Calculated properties

MgO [Fm-3m], Hg on Mg's site, charge 0
functional: DFT-r2SCAN
remark: such values missed their lab check, which had only other elements; the frozen core may make Mg's shifts 10 to 20% too large
mean initial-state Mg 2p binding energy shift of 9 atoms at 3.0 Å from the defect centre, relative to the pristine crystal: 0.12 eV
mean initial-state Mg 2p binding energy shift of 6 atoms at 4.3 Å from the defect centre, relative to the pristine crystal: -0.18 eV